First-principles data

amorphous indium gallium oxide with an atomic In:Ga ratio of 3:1, O atom (bonded to 4 In at 2.13 to 2.18 Å), defect-free quenched configuration #1 / HSE06 on r2SCAN geometries (remark: such values missed their lab check; a learned potential made the glass; the sign means little, as η is near 1) / electric quadrupole coupling constant C_Q of the O-17 nucleus: -2.17 MHz